Compound  Space group  Case  Method  Result
rhombohedral ThRaBr₆  R3̄  -  r²SCAN  density 5.48 g/cm³; energy above competing phases 53 meV/atom; cohesive energy 4.06 eV/atom
tetragonal MnLi₄O₄F  I4̄  -  r2SCAN+rVV10  formation energy -2.29 eV/atom
monoclinic ReCrNa₂O₆  P2₁/c  -  r2SCAN+U  density 5.93 g/cm³; energy above competing phases 57 meV/atom
monoclinic ReLu₂O₅  C2/m  -  r²SCAN  magnetic moment 0.00 μB/atom
orthorhombic NiTeO₃·H₂O  Pmn2₁  -  r2SCANh  band gap by r2SCANh 3.99 eV; excess of the least direct gap over the band gap by r2SCANh 0.12 eV
RbMn2SbTe  I4mm  -  r2SCAN+rVV10  volume 29.6 Å³/atom
hexagonal NbScSe₂  P6₃/mmc  treated as non-magnetic  r²SCAN  density 6.55 g/cm³; cohesive energy 5.07 eV/atom; states at Fermi level 0.47 per eV per atom
hexagonal HfPbF₆  P6̄  -  r2SCAN+rVV10  formation energy -3.49 eV/atom
alpha-NaAlO2  R-3m  -  GGA-PBEsol  magnetic moment 0.00 μB/atom
tetragonal FeAsO₄  I4₁md  -  r2SCAN+U  lead of parallel spins over the best other order -90.6 meV per magnetic atom
rhombohedral Pd₃Ni  R3̄m  -  r²SCAN  formation energy -0.02 eV/atom
Bi2FeCrO6  R3  -  r2SCAN+rVV10  formation energy -1.72 eV/atom